DFT results

* BiTaNF5 (#11): DFT-r2SCAN density 7.54 g/cm³, energy above competing phases 93 meV/atom, cohesive energy 4.94 eV/atom
* LiAlSi (#129): DFT-PBEsol density 1.97 g/cm³, states at Fermi level 0.19 per eV per atom
* pyrargyrite (Ag3SbS3): DFT-r2SCAN density 5.63 g/cm³, energy above competing phases 9 meV/atom, cohesive energy 3.07 eV/atom [measured: density 5.85 g/cm³ (pyrargyrite, 298 K)]
* NaB3O5 (#8): r2SCAN+rVV10 density 1.93 g/cm³, cohesive energy 6.35 eV/atom [measured: (Na2O)0.25(B2O3)0.75 (alloy, amorphous): density 2.266 g/cm³ (annealed glass, batch composition, Archimedes in kerosene)]